{"formula": "fluorine-on-oxygen substitutional defect in InGaZnO4 (amorphous)", "case": "at an O site originally bonded to Ga at 1.89 Å, Zn at 2.02 Å, In at 2.18 Å", "xc": "r²SCAN", "remark": "a learned potential made the glass; not checked against measurements; one site in one model", "reaction energy of filling the O vacancy (negative if favourable) (from ½F2, charge 0 when empty and +1 when filled, Fermi level at the conduction band minimum) [eV]": -5.52, "reaction energy of filling the O vacancy (negative if favourable) (from ½F2, charge +2 when empty and +1 when filled, Fermi level at the conduction band minimum) [eV]": -4.91}